First-principles data

r2SCAN on r2SCAN+rVV10 geometries run on bare Ir(111) surface, O atom (bonded to W, and to Ir of the surface) of intact adsorbed WOCl4, surface coverage 0.98 nm⁻² (remark: partly dissociated, with a bond stretched by over 18%; at best metastable, as a reacted form is lower) finished: Bader charge of O (ground state) = -0.83 e, Bader charge of O (with the core hole, counting its charge) = -0.62 e, adsorbate's gain of Bader electrons with the core hole (which overstates the charge transfer) = 0.87
r²SCAN run on HfSiO4 (I41/amd), P on Si's site next to Ti on Hf's site, charge +1 finished: Bader charge of O (mean over 2 atoms 1.3 Å from the defect's centre) = -1.47 e, Bader charge of O (mean over 2 atoms 2.2 Å from the defect's centre) = -1.43 e, Bader charge of O (mean over 2 atoms 2.7 Å from the defect's centre) = -1.43 e, Bader charge of O (mean over 2 atoms 2.8 Å from the defect's centre) = -1.48 e, Bader charge of O (mean over 2 atoms 3.5 Å from the defect's centre) = -1.43 e, Bader charge of Si (one atom 4.4 Å from the defect's centre) = 3.19 e
r²SCAN run on cubic Y2O3 (Ia-3), Hf on Y's site next to N on O's site, charge 0, on the Y site with 6 O at 2.25 to 2.33 Å finished: Bader charge of O (mean over 2 atoms 2.3 Å from the defect's centre) = -1.45 e, Bader charge of O (one atom 2.5 Å from the defect's centre) = -1.44 e, Bader charge of O (one atom 2.7 Å from the defect's centre) = -1.44 e, Bader charge of Y (one atom 2.7 Å from the defect's centre) = 2.18 e, Bader charge of Y (one atom 2.8 Å from the defect's centre) = 2.17 e, Bader charge of Y (one atom 3.0 Å from the defect's centre) = 2.17 e
r2SCAN on r2SCAN+rVV10 geometries run on hydroxyl-covered wurtzite-type ZnO(0001) bearing 5.6 bridge-bonded OH groups per square nanometer, surface O atom (bonded to H and Zn, and to Si of the adsorbate; donating an H bond to O; 0.5 Å above the adsorbate-free surface's top heavy atom) beside intact adsorbed SiMe2(NMe2)2, surface coverage 0.92 nm⁻² (remark: the slab has an unscreened polarization field; a bond of the surface opens) finished: Bader charge of O (ground state) = -1.44 e, Bader charge of O (with the core hole, counting its charge) = -0.90 e